Calculated properties

Q: What does r2SCAN+D3(BJ)-ATM give for monoclinic Al3GaO4 [C2, no. 5] (remark: doubtful)?
A: The mean electron mass is 0.84 m_e.

Q: What does PBEsol give for hexagonal La2Ni2GaAs [P-6m2, no. 187] (remark: without LO-TO splitting)?
A: The top optical phonon is 236 cm-1.

Q: What does r²SCAN give for hexagonal RbAlPH [P63mc, no. 186]?
A: The energy of formation is -0.60 eV/atom.

Q: What does r²SCAN give for cubic NaAg3ZrSe4 [P-43m, no. 215]?
A: The static permittivity is 6.9.

Q: What does PBEsol+U give for trigonal CdZn3Se3Te [P3m1, no. 156]?
A: The volume is 25.2 Å³/atom.

Q: What does PBEsol give for CsNa2As [Fm-3m]?
A: The volume is 28.1 Å³/atom.

Q: What does HSE06 give for Ga4N3Sb [Pm]?
A: The lowest optical phonon at the zone centre (negative if imaginary) is 75.07 cm⁻¹.

Q: What does HSE06 give for rhombohedral CsBrF2 [R-3m, no. 166]?
A: The computed smallest direct gap is 4.896 eV.

Q: What does PBEsol give for orthorhombic B3As2Sb [Imm2, no. 44] (+1.2% biaxial strain in the (010) plane) (remark: doubtful)?
A: The mean electronic relative permittivity is 10.69, the mean lattice thermal conductivity at 300 K is 245.2 W/(m K), the mean lattice thermal conductivity at 300 K with a single isotope of each element is 296.2 W/(m K) and the long-wavelength refractive index (mean over directions) is 3.270.

Q: What does PBEsol+DMFT give for cubic VIr3 [Pm-3m, no. 221]?
A: The largest lasting moment of a d shell in the paramagnet is 0.151 μB, the largest instantaneous moment of a d shell is 1.816 μB and the mass enhancement of the quasiparticles is 1.092.

Task: estimate the TASK result for tetragonal Tl2ZnF4 [I4/mmm, no. 139].
Answer: mean electron mass 0.51 m_e

Q: What does PBEsol give for SrAg2PbCl6 [R-3] (+1.5% uniaxial strain along [1-100]) (remark: without LO-TO splitting)?
A: The top optical phonon is 226 cm-1.

Q: What does r²SCAN give for tetragonal VPd2Pt [P4/mmm, no. 123] (-0.8% biaxial strain in the (100) plane)?
A: The lowest optical phonon at the zone centre (negative if imaginary) is 120.1 cm⁻¹.

Experiment gives unstrained SiO2 (amorphous, quartz glass) a static permittivity of 3.8.
Q: What does r²SCAN give for SiO2 [Ibam] (-3.6% uniaxial strain along [100], other dimensions held)?
A: The static permittivity is 4.5.

Task: estimate the r2SCAN+D3(BJ) result for triclinic ZnInGaTeS3 [P1, no. 1].
Answer: volume 24.5 Å³/atom

Task: estimate the OFR2 result for tetragonal LaTiRh2Zn [I-4m2, no. 119].
Answer: density of states within about 0.2 eV of the Fermi level 0.649 states/eV per atom

Q: What does HSE06 give for Ba2TeH2 [P-3m1] (at 8 GPa)?
A: The computed smallest direct gap is 2.521 eV.

Q: What does SG4 give for hexagonal YMoC2 [P63/mmc, no. 194]?
A: The energy of formation is -0.26 eV/atom.

Task: estimate the PET-OMat-S (machine-learned potential) result for cubic HfZn3 [Pm-3m, no. 221].
Answer: energy of formation -0.19 eV/atom

Task: estimate the HSE06 result for tetragonal CdAgCu [I4mm, no. 107].
Answer: density of states within about 0.2 eV of the Fermi level 0.239 states/eV per atom

Q: What does r2SCAN+rVV10 give for tetragonal Au2AgCuIn2 [P-4m2, no. 115]?
A: The volume is 20.6 Å³/atom.

Task: estimate the PBEsol result for tetragonal Mg2SSe [P-4m2, no. 115] (+1.5% biaxial strain in the (100) plane) (remark: without LO-TO splitting).
Answer: top optical phonon 324 cm-1

Task: estimate the LDA result for tetragonal AgMn2InTe4 [I-42m, no. 121] (-1.5% biaxial strain in the (001) plane).
Answer: net moment 0.00 μB/atom

Task: estimate the rSCAN result for Ba2Rh2Si3Ge3 [C2] (-2.25% uniaxial strain along [001], other dimensions held).
Answer: density of states within about 0.2 eV of the Fermi level 0.399 states/eV per atom